At the r2SCAN level, Ca₂NBr (R-3m, rhombohedral) (at 300 K) shows a κL of 5.4 W/mK, a κL (isotopically pure) of 5.5 W/mK, a lattice contribution to the thermal conductivity with 100 nm grains of 4.1 W/mK, a phonon thermal diffusivity of 3.0 mm²/s, a CV of 1.83 MJ/(m³ K) and an anharmonic phonon line width in % of frequency (heat-capacity-weighted average) of 2.5. According to r2SCAN+U, LuVO₃ perovskite has a coefficient of thermal expansion (CTE) in the a direction at 300 K of 3.4 ppm/K, a b-axis CTE at 300 K of 7.9 ppm/K and a coefficient of thermal expansion (CTE) in the c direction at 300 K of 10.9 ppm/K. At the r2SCAN level, Ca₂TiO₄ (Pnma, orthorhombic) shows a one-dimensional r.m.s. amplitude of vibration of calcium atoms at 298 K of 0.084 Å, a one-dimensional r.m.s. amplitude of vibration of titanium atoms at 298 K of 0.072 Å and a one-dimensional r.m.s. amplitude of vibration of oxygen atoms at 298 K of 0.088 Å. At the r2SCAN with spin–orbit coupling level, holes in BiAsO4 (I41/a) shows a thermopower at 600 K for a doping level of 1e+18 cm⁻³ of 729 uV/K, a thermopower at 600 K for a doping level of 1e+19 cm⁻³ of 531 uV/K, a thermopower at 600 K for a doping level of 1e+20 cm⁻³ of 334 uV/K and a thermopower at 600 K for a doping level of 1e+21 cm⁻³ of 151 uV/K. At the r2SCAN+rVV10 level, Ho(OH)₂Cl (P2₁/m, monoclinic) (at 300 K) shows a median group velocity vg of the heat carriers in the most thermally resistive direction of 1.8 km s⁻¹ and a median phonon lifetime (heat-carrying modes, minimum-κ direction) of 19 ps. According to r2SCAN, α-AgSbS₂ (C2/c, monoclinic) has a ν of the strongest IR band of 278 cm-1, an absolute infrared intensity of the most intense band of 288 km/mol, a sum of IR intensities of 1158 km/mol and a highest polar longitudinal optical phonon frequency of 336 cm-1. According to r2SCAN with spin–orbit coupling, p-type conduction in Ba₂Y₃Si₂O₈F₅ (Pba2, orthorhombic) (remark: The holes are so heavy that they may hop rather than move in bands, which the calculation assumes) has a thermopower at 900 K for a doping level of 1e+18 cm⁻³ of 793 uV/K, a thermopower at 900 K for a doping level of 1e+19 cm⁻³ of 595 uV/K, a thermopower at 900 K for a doping level of 1e+20 cm⁻³ of 396 uV/K and a thermopower at 900 K for a doping level of 1e+21 cm⁻³ of 195 uV/K. At the r2SCAN level, Sr₆Ru₃O₁₄ (P3, trigonal) shows an E_f of -2.17 eV atom⁻¹. At the r2SCAN level, Li₂AlO(BO₃) (P2₁/c, monoclinic) (at 300 K) shows a phonon frequency below which 50% of the heat is carried for a grain size of 100 nm of 89 cm-1 and a phonon frequency below which 90% of the heat is carried for a grain size of 100 nm of 226 cm-1. At the r2SCAN level, Y2(SeO3)3 (P-1) shows a ν of the strongest IR band of 670 cm-1, an absolute infrared intensity of the most intense band of 1836 km/mol, a sum of IR intensities of 8966 km/mol and a highest polar longitudinal optical phonon frequency of 926 cm-1. At the r2SCAN level, MgTa₂O₆ (Pmn2₁, orthorhombic) (at 300 K) shows a grain-interior phonon thermal conductivity parallel to a at 100 nm grain size of 5.3 W/mK, a b-axis κph within one 100 nm crystallite of 3.9 W/mK and a κL along c in a single 100 nm grain of 3.5 W/mK. According to r2SCAN with spin–orbit coupling, electrons in Be2SnSiAs4 (I-4) (remark: The undoped crystal's own electrons and holes change the coefficient by 10 μV/K or more up to 10¹⁸ per cm³ at 900 K, and the second set's often at heavier doping and lower temperature too. Those values hang on the gap, and on giving electrons and holes the same relaxation time. r2SCAN usually makes a gap too narrow. HSE06 gives these bands a gap of 1.20 eV) has a thermopower at 600 K for a doping level of 1e+18 cm⁻³ of -460 uV/K, a thermopower at 600 K for a doping level of 1e+19 cm⁻³ of -269 uV/K, a thermopower at 600 K for a doping level of 1e+20 cm⁻³ of -122 uV/K and a thermopower at 600 K for a doping level of 1e+21 cm⁻³ of -83 uV/K. At the HSE06 level, Ga₃AlO₆ (R-3, rhombohedral) shows an electronic dielectric constant of 3.63, a RI of 1.91, an optical birefringence of 0.024, an optical reflectivity at photon energies below Eg of 0.097 and a clamped-ion polarisability of 10.4 Å³ per formula unit. According to r2SCAN, AgAuGa₂O₄ (P-6m2, hexagonal) has a first moment of the normalized silver partial phonon density of states of 125 cm-1, a first moment of the normalized gold partial phonon density of states of 106 cm-1, a first moment of the normalized gallium partial phonon density of states of 233 cm-1 and a first moment of the normalized oxygen partial phonon density of states of 471 cm-1. At the r2SCAN+rVV10 level, Pb₂CdBr₆ (P-3, trigonal) shows an avg. on-site spring constant k of Pb of 58 N/m, an avg. on-site spring constant k of Cd of 67 N/m and an avg. on-site spring constant k of Br of 52 N/m. At the r2SCAN+U and HSE06 level, Ta2VO6 (C2/m) shows an electronic dielectric constant of 4.14, an ionic dielectric constant ε_ion of 9.12, a RI of 2.03, an optical birefringence of 0.146, an optical reflectivity at photon energies below Eg of 0.116 and a clamped-ion polarisability of 13.8 Å³ per formula unit.